## Pd₁₆Se₇ [No. 217]
GGA-PBEsol results
net spin moment: 0.00 μ_B/atom